{"compound": "InAl4P3Sb2", "space_group": "R3m", "system": "(11-20) surface, 6.2 Å film", "method": "SOGGA", "electron affinity (EA) [eV]": 4.91}